GW (G0W0@r²SCAN) run on ordered W₀.₂₅Mo₀.₇₅STe (Pmm2, No. 25), neutral Te vacancy defect (next to 2 Mo and 1 W), supercell of 24 atoms finished: calculated maximum bandgap in the neighbourhood of the Fermi energy = 0.617 eV, calculated gap between the highest occupied and lowest unoccupied levels = 0.617 eV